Task: estimate the PBEsol+DMFT result for Ga substituting for Al in Ti3Co4Al (P4/mmm) (1 in 4).
Answer: largest lasting moment of a d shell in the paramagnet 0.405 μB and largest instantaneous moment of a d shell 1.606 μB